DFT results

Within HSE06, Cu incorporated on the Si site (Cu_Si) in Si4N2O5 glass (averaged over sites) (remark: this method failed its lab check in oxides; a learned potential made the glass; HSE06 spreads holes too much in silica; the carrier often lies away from the defect) is found to have a transition level above valence band (0/-1) of 1.17 eV and a transition level below conduction band (0/-1) of 4.28 eV.